Calculated properties

With r²SCAN, we obtain for a neutral Si-on-Al antisite in CaIrAl4Si2 (P4/mmm) (32-atom cell, from the pure elements) a defect formation energy of 0.73 eV.